Fm-3m ScS(100) covered by Fm-3m LaS(100) was studied in r2SCAN+rVV10, where its W_sep equals 0.751 J m-2, its shortest nearest-neighbor distance across the interface equals 2.82 angstrom and its contact potential equals -0.621 eV.